## C1 Ge2 Si4 [Cm, No. 8], -2% biaxial strain in the (010) plane
GFN1-xTB (tight binding) results
calculated electronic band gap: 0.00 eV